At the ωB97X-D3(BJ) level, gaseous Rh(EtCp) (name: (ethylcyclopentadienyl)rhodium) shows a Hirshfeld charge on Rh of 0.23 e, a Hirshfeld charge on the EtCp ligand of -0.23 e, a Hirshfeld spin population on the Rh atom of 1.58 and a Hirshfeld spin population on the ethylcyclopentadienyl ligand of 0.42.

At the DFT (PBEsol) level, Zn0.67Mg0.33O (wurtzite), Sn content 2.08% of cation sites, compensating cation vacancies 2.08% of cation sites (zero stress, one Zn30Mg16SnO48 special quasirandom structure (SQS)) (remark: not checked against measurements; linear only in small strains) shows an open-circuit longitudinal sound velocity along the c axis of 6.04 km s⁻¹.